First-principles data

r2SCAN-D4//ωB97X-D3(BJ) run on reactant complex (RC) for the ligand-exchange reaction Si(CH₃)₄ + AlCl₃ → SiCl(CH₃)₃ + Al(CH₃)Cl₂ in the gas phase, S = 0 (remark: not checked against measurements) finished: relative enthalpy ΔH at 298 K (isolated reactants taken as zero) = -36.7 kJ/mol